{"compound": "aqueous-phase scission of the silicon–oxygen bond in Si(OSiH3)(OH)2-OSiH3 (a molecular model for SiO2) by the OH⁻ ion", "system": "3 added explicit waters, c(etchant) = 1 mol/L, along the associative path", "method": "LC-ωPBE-D3(BJ)/SMD//B3LYP-D4", "remark": "this method missed its lab check", "Gibbs free energy of activation ΔG‡ at 25 °C for the greatest climb from the reactants or any previously reached minimum [kJ/mol]": 58.4, "log10 of the per-bond transition state theory rate in s⁻¹ at 25 °C in 1 M etchant": 2.6}
{"compound": "reaction in which Br2 in water oxidizes the indium–arsenic bond of the InAs model cluster InCl2(H2O)-AsH2", "system": "one-step oxidation pathway at c_etchant = 1 M, model with 3 additional explicit H₂O", "method": "LC-ωPBE-D3(BJ)/SMD//B3LYP-D4", "remark": "this method missed its lab check; rough, as its top isn't a saddle; the metal has fewer neighbors than in many solids, so may react far more easily than its film; the metal may hold too few waters; ωB97M-V's barriers on metals are below measured ones", "Gibbs free energy of activation ΔG‡ at 25 °C for the greatest climb from the reactants or any previously reached minimum [kJ/mol]": 12.3, "log10 of the per-bond transition state theory rate in s⁻¹ at 25 °C in 1 M etchant": 10.6}
{"compound": "aqueous cleavage of the Si-N bond of SiCl(OH)2-NHSiH3 (a cluster model of nitride with leftover Cl) by HF", "system": "3 added explicit waters, c(etchant) = 1 mol/L, along the associative path", "method": "LC-ωPBE-D3(BJ)/SMD//B3LYP-D4", "remark": "this method missed its lab check; ωB97M-V's Si-N barriers are far below those from measured etch rates", "Gibbs free energy of activation ΔG‡ at 25 °C for the greatest climb from the reactants or any previously reached minimum [kJ/mol]": 44.0, "log10 of the per-bond transition state theory rate in s⁻¹ at 25 °C in 1 M etchant": 5.1}
{"compound": "the aqueous cleavage of the Zr-O bond of ZrF3-OZr(OH)3 (a cluster model of ZrO2) by water", "system": "3 further explicit waters, in pure water, hydrolysis", "method": "r2SCAN-D4/SMD//B3LYP-D4", "remark": "this method missed its lab check; the metal has fewer neighbors than in many solids, so may react far more easily than its film; the metal may hold too few waters; ωB97M-V's barriers on metals are below measured ones; forms with a further bridge, which can be much lower, were left out", "Gibbs free energy of activation ΔG‡ at 25 °C for the greatest climb from the reactants or any previously reached minimum [kJ/mol]": 42.8, "per-bond log10 TST rate (rate in s⁻¹) in water alone at T = 25 °C": 5.3}
{"compound": "aqueous cleavage of the Ge-O bond of GeH(GeH3)2-OH (a cluster model of germanium) by HF2⁻", "system": "3 additional explicit waters, etchant concentration 1 mol/L, associative mechanism, alternative to the lowest-energy path located", "method": "ωB97M-V/SMD//B3LYP-D4", "remark": "this method missed its lab check; rough, as a constrained structure stands in for a saddle", "Gibbs free energy of activation ΔG‡ at 25 °C for the greatest climb from the reactants or any previously reached minimum [kJ/mol]": 52.8}
{"compound": "aqueous cleavage of the Si-C bond of Si(OH)3-C≡CH (a cluster model of a low-k film, as made or after a plasma) by acid hydrolysis with H3O⁺", "system": "3 additional explicit waters, etchant concentration 1 mol/L, associative mechanism, alternative to the lowest-energy path located", "method": "PBE0-D3(BJ)/SMD//B3LYP-D4", "remark": "this method missed its lab check; probably too high, as the hydronium must stay beside the bond", "Gibbs free energy of activation ΔG‡ at 25 °C for the greatest climb from the reactants or any previously reached minimum [kJ/mol]": 145.0}
{"compound": "aqueous-phase HOCl oxidation of the Si(SiH3)2(OH)-SiH3 cluster model of Si at its Si-Si bond", "system": "+3 explicit H₂O, c(etchant) = 1 mol/L, stepwise oxidation, alternative to the most favorable path found", "method": "ωB97M-V/SMD//B3LYP-D4", "remark": "this method missed its lab check", "Gibbs free energy of activation ΔG‡ at 25 °C for the greatest climb from the reactants or any previously reached minimum [kJ/mol]": 82.8}
{"compound": "reaction of F⁻ with the Ge(GeH3)(OH)2–H cluster model of Ge that breaks the Ge–H bond in water", "system": "3 additional explicit waters, etchant concentration 1 mol/L, associative mechanism, alternative to the lowest-energy path located", "method": "ωB97M-V/C-PCM//B3LYP-D4", "remark": "this method missed its lab check; ωB97M-V's barriers for Ge and SiGe are far above those from measured etch rates", "Gibbs free energy of activation ΔG‡ at 25 °C for the greatest climb from the reactants or any previously reached minimum [kJ/mol]": 132.9}